| Formula | Symmetry | Functional | Lowest zone-centre optic mode frequency (negative when imaginary) [cm-1] |
|---|---|---|---|
| orthorhombic InAu | Pnma | DFT-PBEsol | 41.36 |